The band of the rock of SiH2 bonded to Cl and Si (mixed with the motion of the slab's own bonds; one mode per cell) at the reacting site after the step SiH2Cl2(g) → SiH2Cl* + Cl* (at two neighbouring top atoms (bare Si and bare Si)) on Si(111) surface with all other sites capped by H (1.2 nm² surface cell) was studied in rev-vdW-DF2 (remark: the product may have lower forms), where its harmonic vibrational wavenumber ν̃ equals 470 cm⁻¹.

B replacing one Si atom near the interface of the Si₄O₅N₂/Si(001) stack after H addition (3.5 Å deep in Si, measured from interface 1) was studied in HISS (remark: one site in one model; not checked against measurements), where its binding energy of H relative to a free H atom (positive if bound), charge state -1 before and after binding equals 1.22 eV, its binding energy relative to an isolated H atom with the Fermi level at the Si valence band maximum (positive = bound) equals 2.94 eV, its binding energy relative to an isolated H atom with the Fermi level at Si midgap (positive = bound) equals 2.24 eV and its dissociation energy to release a free H atom with the Fermi level at the CBM of Si (positive if bound) equals 1.54 eV.

The band of the Ga-O stretch of O bonded to Ga and Si (mixed with the antisymmetric Si-Cl stretch of Cl bonded to Si; the lower in wavenumber of 2 such; one mode per cell) at the reacting site after the step O-H* + O-Si(SiCl3)Cl2* → (O)2Si(SiCl3)Cl* + HCl (earlier: Si2Cl6 binds at O-H and loses Cl as HCl; SiCl3 = trichlorosilyl) on amorphous InGaZnO₄ surface model (OH coverage = 6.9 nm⁻²) (1.2 nm² surface cell) was studied in r2SCAN+rVV10 (remark: not checked against measurements; one small patch, and a learned potential made the glass; the product may have lower forms), where its infrared intensity per cell for polarization perpendicular to the surface equals 8.6 km/mol.

Ge–O bond cleavage in Ge(OH)₃-OSiH₃ (a cluster model of SiGe oxide) by H₃PO₄ in aqueous solution (4 additional explicit H₂O, etchant at 1 mol L⁻¹, associative reaction path) was studied in PBE0-D3(BJ)/SMD//B3LYP-D4 (remark: this method missed its lab check), where its ΔGPC relative to isolated reactants (T = 25 °C) equals 12.4 kJ mol⁻¹.

N on O's site next to N on O's site in hexagonal La2O3 (space group P-3m1) (charge +1, spin 1/2, on the O site with 6 La at a mean 2.73 Å and the O site with 4 La at a mean 2.39 Å, about Cs symmetry, nucleus: La with 6 O at 2.35 to 2.78 Å and 1 N at 2.65 Å, 2.65 Å from the atom with the most spin) was studied in DD-PBE0 on HSE06 geometries (remark: this charge is never the stable one), where its local spin population from Voronoi analysis equals 0.020 electrons.

Within HSE06-D3(BJ)//r2SCAN+rVV10, the reaction AsH3(g) + Cl* → AsH2* + HCl(g) (exchange with a surface group; the two bonds swap partners) at a surface Ge atom on chlorine-terminated Ge(001)-2×1 surface (2.56 nm² supercell) (remark: not checked against measurements; a higher saddle may lie on the way; the saddle covers only a later part of the step; the saddle covers only part of the step) is found to have an energy barrier of the reverse surface reaction, from adsorbed products of 0.63 eV.

An In atom (bonded to 5 O; 3.37 Å from the defect) at an O vacancy holding two H (charge +2; as one H on metal and a hydroxyl; the missing O was bonded to 4 Zn; nearest metals Zn at 1.9 Å, Zn at 2.0 Å, Zn at 2.2 Å, Zn at 2.4 Å and Zn at 2.7 Å) in amorphous oxide of In and Zn in the atomic ratio 1:5 was studied in LAK on r2SCAN geometries (remark: such values missed their lab check, which had only other elements; a learned potential made the glass), where its indium-115 quadrupolar coupling C_Q equals -160 MHz.

Within RPBE//rev-vdW-DF2, NH₃* on Ru(101̄5) with C5H5 preadsorbed at 1.8 nm⁻² (supercell area of 1.69 nm²) (remark: the same calculation in rev-vdW-DF2 missed its lab check on clean surfaces) is found to have a ΔE_ads (negative for stable adsorption) of -0.41 eV.

A surface Hf atom (bonded to 6 O, and to N of the adsorbate; 1.4 Å below the adsorbate-free surface's top heavy atom) beside intact adsorbed Ta(NMe2)5 on am-HfO₂ with a surface OH concentration of 6.7 per nm² (at a coverage of 0.84/nm²) was studied in r2SCAN on r2SCAN+rVV10 geometries (remark: one small patch, and a learned potential made the glass; a bond of the surface opens), where its initial-state Bader charge of Hf (no core hole) equals 2.65 e and its Bader charge on core-ionised Hf, counting the hole's positive charge equals 2.77 e.

Within rev-vdW-DF2, SiH₂I on Si-terminated tetragonal MoSi₂(112) with 4.0 PF₃ nm⁻² preadsorbed (supercell area of 1.24 nm²) (remark: the surface itself rearranges; the layer rearranges into a lower form than its reference; an adsorbed state may be short-lived; the layer has a lower arrangement that the search missed; the search may have missed a lower arrangement of the layer) is found to have a total net Bader charge summed over the adsorbate atoms of 0.01 e, a ΔWF on adsorption of 0.01 eV and a harmonic ν_max of the adsorbate of 2156 cm⁻¹.

Within HSE06, Hg_Si in 4H-carborundum (4H polytype, charge -1, spin 1/2, on the hexagonal site of Si, about C1 symmetry, nucleus: C with 4 Si at 1.87 to 1.89 Å, 6.41 Å from the atom with the most spin) is found to have an isotropic HFCC for ¹³C of 9.17 MHz, a dipolar part of the ¹³C hyperfine interaction, (A∥ − A_iso)/2 of 6.14 MHz, a local spin population from Voronoi analysis of 0.052 electrons, a s contribution to the site's PAW-sphere spin magnetisation of 0.002 electrons and a Np↑ − Np↓ in the atom's PAW sphere of 0.033 electrons.

Within harmonic transition-state theory on r2SCAN+rVV10//rev-vdW-DF2, the bond scission step AlH(CH₃)₂* → Al(CH₃)₂* + H* on the Al/Ni-terminated (110) facet of NiAl at an initial coverage of 7.5 Cl* per nm² (supercell area of 0.94 nm²) (remark: the same calculation in rev-vdW-DF2 missed its lab check on clean surfaces' barriers; the saddle has no imaginary mode on a rigid slab; the saddle is mainly another motion than the bond's breaking) is found to have a log10 of the reactive uptake coefficient at 300 °C, excluding site blocking by the layer of 0.0.

Within r2SCAN with HSE06 band edges, Re on Y's site in YAG (Y3Al5O12) (space group Ia-3d) (remark: spin-orbit coupling matters here, and is left out; less sure for a partly filled d or f shell; a charge may not be stable; an unsure finite-size correction; the carriers may be the host's own; the host's gap may be too narrow) is found to have a transition level ε(3+/4+) measured from the VBM of 0.06 eV and a transition level ε(3+/4+) measured down from the CBM of 6.20 eV.

The F_O-Hᵢ associate in zircon-type ZrSiO₄ (charge +1, spin 1/2, about C1 symmetry, nucleus: O with 1 Si at 1.61 Å and 2 Zr at 2.20 to 2.23 Å, 2.2 Å from the atom with the most spin) was studied in DD-PBE0 on HSE06 geometries (remark: this charge is never the stable one; the sign means little, as η is near 1), where its oxygen-17 quadrupole coupling constant (QCC) equals 2.82 MHz.

A Zn atom (bonded to 4 O; 3.36 Å from the defect) at an O vacancy (charge 0; the missing O was bonded to 1 Ga and 3 Zn; nearest metals Zn at 1.5 Å, Zn at 1.6 Å, Zn at 1.6 Å, Ga at 2.6 Å and Zn at 3.2 Å) in amorphous oxide of Ga and Zn in the atomic ratio 1:5 was studied in LAK on r2SCAN geometries (remark: such values missed their lab check; a learned potential made the glass), where its nuclear quadrupole coupling constant C_Q of ⁶⁷Zn equals 20.5 MHz.

Within RPBE on r2SCAN geometries, interstitial Sb diffusion in WC (tungsten monocarbide) (space group P6̄m2) (remark: not checked against measurements) is found to have a barrier to migration parallel to the (001) plane of 4.30 eV, an upper-bound activation energy for migration in three dimensions of 5.89 eV and a formation energy of the highest transition state for Sb migration, referenced to bulk Sb of 16.94 eV.

Within RPBE//rev-vdW-DF2, the NH₃* + O* → NH₂* + OH* step on the (101) facet of θ-phase CuAl₂ with Al/Cu termination (remark: the surface itself rearranges) is found to have a barrier height from the separately adsorbed reactants of 0.76 eV.

Cleavage fracture along a (101̄0) sheet of O_i defects in TaN (tantalum(III) nitride) (space group P6̄m2) (WC-type structure, 2.95 O per nm² or 1 per 4 primitive cells of the plane, neutral cell, cut between atomic planes 1.70 Å apart, with N outermost on one side and Ta on the other, with O in the crystal before cleaving) was studied in r2SCAN (remark: r2SCAN probably overstates the clean faces' magnetism), where its Bader charge on O equals -1.16 e, its closest O-Ta contact equals 1.863 Å and its sheet-normal dilatation equals 0.20 Å.

Within CCSD(T) with a fixed core hole on r2SCAN+rVV10 geometries, an O atom (bonded to 2 C) of gaseous tetrahydrofuran (THF) (isolated molecule) is found to have an O 1s core-level shift with respect to O bound to 2 H atoms in gaseous H₂O of -1.82 eV.

Within DD-PBE0 on HSE06 geometries, the N_O-Y_Ti associate in anatase (titanium(IV) oxide) (charge -1, spin 1/2, about C2v symmetry, nucleus: O with 3 Ti at 1.92 to 1.98 Å, 2.93 Å from the atom with the most spin, mean of 2 alike) (remark: this charge is never the stable one) is found to have an isotropic hyperfine parameter a for ¹⁷O of 0.26 MHz, a uniaxial hyperfine constant b of the oxygen-17 nucleus (A∥ = a + 2b) of -0.36 MHz, an oxygen-17 quadrupole coupling constant (QCC) of -1.65 MHz and a local spin population from Voronoi analysis of -0.002 electrons.

Within harmonic transition-state theory on rev-vdW-DF2, the reaction PtF6* → PtF5* + F* on Si-terminated PtSi(011) (axes b < a < c) precovered with 5.7 Cl per nm² (1.58 nm² cell) (remark: this method missed its lab check on clean surfaces' barriers; the surface itself rearranges; the layer rearranges into a higher form than its reference, and a lower one may exist; any barrier to entering the layer is left out; no saddle, as the path falls straight to the products; may be too fast, as any rise to the separated fragments isn't counted; further bonds break past the saddle) is found to have a log10 of the reactive uptake coefficient at 300 °C, excluding site blocking by the layer of 0.0.

the gas-phase dissociative electron attachment e⁻ + S(OH)(OtBu) → S(OH)⁻ + OtBu was studied in B2GP-PLYP-D3(BJ)//ωB97X-D3(BJ) (remark: not checked against measurements), where its thermochemical reaction threshold ΔE(0 K) equals 1.27 eV.

The Mo_In-Fᵢ associate in cubic diindium trioxide (charge +1, spin 1/2, on the In site with 6 O at a mean 2.19 Å, about C1 symmetry, nucleus: F with 1 Mo at 2.07 Å, 2 In at 2.21 to 2.37 Å and 2 O at 2.30 to 2.36 Å, part of the defect, 2.07 Å from the atom with the most spin) was studied in DD-PBE0 on HSE06 geometries, where its isotropic ¹⁹F hyperfine coupling constant equals 8.12 MHz, its anisotropic ¹⁹F hyperfine constant b (A∥ = a + 2b) equals 21.6 MHz and its local spin population from Voronoi analysis equals 0.019 electrons.

Within r2SCAN+rVV10, an antiparallel bilayer of H-WTe2 in AbA BaB stacking (anion positions in capital letters, lowest atomic plane first) (remark: not checked against measurements) is found to have a K-point valence band edge referenced to the upper vacuum level of -4.836 eV, a layer 1 contribution to the VBM (layers counted from the bottom) of 50 %, a layer 2 contribution to the VBM (layers counted from the bottom) of 50 %, a K-point conduction-band minimum (CBM) measured from the upper-surface vacuum level of -3.710 eV, a proportion of the conduction-band-edge state localised in layer 1 from the bottom of 50 % and a proportion of the conduction-band-edge state localised in layer 2 from the bottom of 50 %.